r2SCAN+rVV10//rev-vdW-DF2 gives the reaction Al(CH3)2Cl2* → Al(CH3)Cl2* + CH3* on Al-terminated D023-ZrAl3(110) (remark: the same calculation in rev-vdW-DF2 missed its lab check; the saddle is mainly another motion than the bond's breaking; further bonds break past the saddle) a forward barrier Ea,fwd, referenced to the adsorbed reactant of 0.55 eV. optB88-vdW//rev-vdW-DF2 predicts that *MoOF4 → *MoOF3 + *F on C2H5*-precovered Mo(110), 3.6 C2H5* nm⁻² (simulation cell of 1.12 nm² in the surface plane) (remark: the same calculation in rev-vdW-DF2 missed its lab check on clean surfaces' barriers; the layer rearranges into a higher form than its reference, and a lower one may exist; it may split as it lands; the barrier may be too high, as the path starts above the reactants' lowest state) has a forward barrier Ea,fwd, referenced to the adsorbed reactant of 0.55 eV. optB88-vdW//rev-vdW-DF2 gives N2H4* dissociation to 2 NH2* on Ir(100) (remark: the same calculation in rev-vdW-DF2 missed its lab check) a forward barrier Ea,fwd, referenced to the adsorbed reactant of 0.22 eV and an Ea,app (from the gas-phase reactant) of -1.69 eV. rev-vdW-DF2 gives the reaction SiI3N(CH3)2* → N(CH3)2* + SiI3* on Si-terminated HfSi(210) (axes b < c < a) (remark: this method missed its lab check; an adsorbate has partly split; it probably has a faster way to split; only an estimate, as no saddle converged) a forward barrier Ea,fwd, referenced to the adsorbed reactant of 0.18 eV.